crystal  symmetry  system  theory  result
Ba$_{3}$Lu$_{2}$O$_{7}$  I4/mmm, No. 139  -  r2SCAN  volume 16.7 Å³ per atom
TaMoS$_{3}$Te  P3m1, No. 156  (0001) in-plane biaxial strain of -1%  HSE06+D3(BJ)  net magnetic moment 0.16 μB per atom